{"formula": "dissociative attachment process e + IrO₂Cl₂ → Cl⁻ + IrO₂Cl in the gas phase", "xc": "CCSD(T)//ωB97X-D3(BJ)", "remark": "not checked against measurements; some of this molecule's thresholds have a large triples correction", "thermochemical threshold energy at 0 K [eV]": -2.41}
{"formula": "gas-phase ion-pair formation e⁻ + Ge(iPr)Cl3 → Ge(iPr)Cl2⁺ + Cl⁻ + e⁻", "xc": "PBE0-D3(BJ)//ωB97X-D3(BJ)", "remark": "not checked against measurements", "thermochemical threshold energy at 0 K [eV]": 7.87}
{"formula": "the gas-phase dissociative electron attachment e⁻ + WClBr3 → WClBr2 + Br⁻", "xc": "r²SCAN-D4//ωB97X-D3(BJ)", "remark": "not checked against measurements", "thermochemical threshold energy at 0 K [eV]": 0.14}
{"formula": "gas-phase dissociative ionization e⁻ + Mo(iPr)F5 → MoF5 + iPr⁺ + 2 e⁻", "xc": "PBE0-D3(BJ)//ωB97X-D3(BJ)", "remark": "not checked against measurements", "thermochemical threshold energy at 0 K [eV]": 8.37}
{"formula": "the gas-phase dissociative electron attachment e⁻ + Fe(OAc)2 → Fe(OAc) + OAc⁻", "xc": "ωB97M-V//ωB97X-D3(BJ)", "remark": "not checked against measurements; a ground state's spin is unsure", "thermochemical threshold energy at 0 K [eV]": 1.85}
{"formula": "gas-phase dissociative electron attachment e⁻ + Al(iBu)2 → Al(iBu) + iBu⁻", "xc": "ωB97M-V//ωB97X-D3(BJ)", "remark": "not checked against measurements", "thermochemical threshold energy at 0 K [eV]": 1.62}
{"formula": "gas-phase dissociative ionization e⁻ + SiF(NMe2)2 → Si(NMe2)2 + F⁺ + 2 e⁻", "xc": "r²SCAN-D4//ωB97X-D3(BJ)", "remark": "not checked against measurements", "thermochemical threshold energy at 0 K [eV]": 22.41}
{"formula": "the gas-phase dissociative ionization e⁻ + MnMe → Mn⁺ + CH3 + 2 e⁻", "xc": "CCSD(T)//ωB97X-D3(BJ)", "remark": "not checked against measurements; a ground state's spin is unsure", "thermochemical threshold energy at 0 K [eV]": 8.73}
{"formula": "gas-phase dissociative ionization e⁻ + GeH2(NHMe2) → GeH(NHMe2) + H⁺ + 2 e⁻", "xc": "PBE0-D3(BJ)//ωB97X-D3(BJ)", "remark": "not checked against measurements", "thermochemical threshold energy at 0 K [eV]": 16.55}
{"formula": "gas-phase dissociative electron attachment e⁻ + Si(O)MeCl → SiOCl⁻ + CH3", "xc": "r²SCAN-D4//ωB97X-D3(BJ)", "remark": "not checked against measurements", "thermochemical threshold energy at 0 K [eV]": 0.46}
{"formula": "the gas-phase dissociative electron attachment e⁻ + PtBr2(CO)2 → PtBr(CO)2⁻ + Br", "xc": "r²SCAN-D4//ωB97X-D3(BJ)", "remark": "not checked against measurements", "thermochemical threshold energy at 0 K [eV]": -0.32}
{"formula": "dissociative electron attachment to gas-phase CoO(OH) yielding Co(OH)⁻ + O", "xc": "B2GP-PLYP-D3(BJ)//ωB97X-D3(BJ)", "remark": "not checked against measurements", "thermochemical threshold energy at 0 K [eV]": 3.52}
{"formula": "gas-phase dissociative electron attachment e⁻ + AsH(NMe2) → As(NMe2) + H⁻", "xc": "r²SCAN-D4//ωB97X-D3(BJ)", "remark": "not checked against measurements; a ground state's spin is unsure", "thermochemical threshold energy at 0 K [eV]": 2.22}
{"formula": "gas-phase dissociative ionization e⁻ + PH2Et → PHEt⁺ (rearranged) + H + 2 e⁻", "xc": "r²SCAN-D4//ωB97X-D3(BJ)", "remark": "not checked against measurements", "thermochemical threshold energy at 0 K [eV]": 11.30}
{"formula": "gas-phase HfCl₃⁺ production via e⁻ + HfCl₃(NCO) → HfCl₃⁺ + NCO + 2e⁻", "xc": "r²SCAN-D4//ωB97X-D3(BJ)", "remark": "not checked against measurements", "thermochemical threshold energy at 0 K [eV]": 13.14}
{"formula": "gas-phase dissociative electron attachment e⁻ + GeF4(NMe3) → GeF4⁻ + NMe3", "xc": "r²SCAN-D4//ωB97X-D3(BJ)", "remark": "not checked against measurements", "thermochemical threshold energy at 0 K [eV]": -0.53}
{"formula": "the gas-phase ion-pair formation e⁻ + RuF(CO)3 → RuF(CO)2⁻ + CO⁺ + e⁻", "xc": "PBE0-D3(BJ)//ωB97X-D3(BJ)", "remark": "not checked against measurements", "thermochemical threshold energy at 0 K [eV]": 12.66}
{"formula": "gas-phase dissociative electron attachment e⁻ + ZnMe(iBu) → ZnMe + iBu⁻", "xc": "PBE0-D3(BJ)//ωB97X-D3(BJ)", "remark": "not checked against measurements", "thermochemical threshold energy at 0 K [eV]": 2.92}
{"formula": "gas-phase dissociative ionization e⁻ + EtC≡CEt → CH3CH2CC⁺ (rearranged) + C2H5 + 2 e⁻", "case": "parent molecule: 3-hexyne", "xc": "CCSD(T)//ωB97X-D3(BJ)", "thermochemical threshold energy at 0 K [eV]": 13.17}
{"formula": "dissociative (e,2e) ionization of gas-phase SiF₂(SH) to SH⁺ and neutral SiF₂", "xc": "B2GP-PLYP-D3(BJ)//ωB97X-D3(BJ)", "remark": "not checked against measurements", "thermochemical threshold energy at 0 K [eV]": 12.06}
{"formula": "gas-phase dissociative ionization e⁻ + Et2O → CH3CH2OCH2CH2⁺ (rearranged) + H + 2 e⁻", "case": "parent molecule: diethyl ether", "xc": "r²SCAN-D4//ωB97X-D3(BJ)", "thermochemical threshold energy at 0 K [eV]": 10.00}
{"formula": "dissociative attachment process e + WCl₂(NH₂) → Cl⁻ + WCl(NH₂) in the gas phase", "xc": "ωB97M-V//ωB97X-D3(BJ)", "remark": "not checked against measurements; a ground state's spin is unsure", "thermochemical threshold energy at 0 K [eV]": 1.06}
{"formula": "gas-phase ion-pair formation e⁻ + AlH(OSiMe3) → AlH⁺ + OSiMe3⁻ + e⁻", "xc": "r²SCAN-D4//ωB97X-D3(BJ)", "remark": "not checked against measurements", "thermochemical threshold energy at 0 K [eV]": 9.67}
{"formula": "dissociative (e,2e) ionization of gas-phase Mo(CO)₄(PF₃) to PF₃⁺ and neutral Mo(CO)₄", "xc": "ωB97M-V//ωB97X-D3(BJ)", "remark": "not checked against measurements", "thermochemical threshold energy at 0 K [eV]": 12.88}